Computed values

According to DFT-r2SCAN, a Zn atom (bonded to 3 O; to 4 O without the defect; 2.64 Å from the defect) at interstitial H (charge -1; as a hydroxyl; nearest metals Zn at 2.6 Å, In at 2.7 Å, Ga at 2.7 Å, Zn at 2.8 Å and Ga at 2.9 Å) in amorphous InGaZnO4 of low density (4.75 g/cm³) (remark: such values missed their lab check; a learned potential made the glass; metals trap two of the electrons, and in HSE06 such forms are almost never as stable as charge +1; includes a lasting rearrangement of the glass; the sign means little, as η is near 1) has a C_Q (e²qQ/h) of ⁶⁷Zn of -21.9 MHz and an asymmetry parameter η of the electric field gradient tensor of 0.97.